We ran hybrid DFT (HSE06) on an ilmenite-type sodium manganese trichloride(10-11) slab (film 21.6 angstroms in thickness) and found that its calculated Eg is 4.89 eV. We ran DFT (PBEsol) on a Sc3In2Se6(010) slab in C2/m, No. 12 (film 5.8 angstroms in thickness) and found that its calculated Eg is 0.00 eV. We ran HSE03 on a slab model of the (100) surface of Ca2Ni2Ge (≈9-Å-thick layer with the outermost Ca substituted by Sr, indices in the ordered crystal's lattice basis) and found that its calculated Eg is 0.00 eV. When a two-dimensional (2D) nanosheet of InBi2Se4 in R-3m, No. 166 (1-layer) is calculated with DFT-LDA, the calculated Eg is 0.00 eV. We ran hybrid DFT (HSE06) on CuFeSb in P4/nmm, No. 129 and found that its calculated Eg is 0.00 eV. We ran hybrid DFT (HSE06) on a Cs2TlVSe4(001) slab in I-42m, No. 121 (film 11.5 angstroms in thickness) and found that its calculated Eg is 1.64 eV. We ran DFT-LDA on an Au2Ag(100) slab in Pnma, No. 62 (film 5.8 angstroms in thickness) and found that its calculated Eg is 0.00 eV. When Ag6InAl in R-3, No. 148 is calculated with hybrid DFT (HSE06), the calculated Eg is 0.00 eV. When tellurium(IV) oxide (TeO2) in Pmc21, No. 26 is calculated with evGW@r2SCAN, the calculated Eg is 5.01 eV. In experiments on TeO2 (amorphous), the optical gap is 3.79 eV (UV optical absorption). When Li2Al2Se3S in C2, No. 5 is calculated with PBEsol0, the calculated Eg is 4.63 eV. When Mg3HfTi2N6 in C2/m is calculated with TASK, the calculated Eg is 1.19 eV. When a Ta2MoGe2Si4(001) slab in C2, No. 5 (film 13.2 angstroms in thickness) is calculated with hybrid DFT (HSE06), the calculated Eg is 0.00 eV. When Sc2Ag2SnS6 in C2/m, No. 12 is calculated with DFT (PBEsol), the calculated Eg is 0.35 eV. We ran HISS on a slab model of the (110) surface of TaPt5 (approximately 14 Å thick, {311} in cubic notation, with nickel replacing the outermost platinum) and found that its calculated Eg is 0.00 eV. When a Ta2MnFe(110) slab in P4/mmm, No. 123 (film 6.4 angstroms in thickness) is calculated with hybrid DFT (HSE06), the calculated Eg is 0.00 eV. We ran DFT (r2SCAN) on a Sr2SbSnP(010) slab in P21/m, No. 11 (film 13.2 angstroms in thickness) and found that its calculated Eg is 0.41 eV.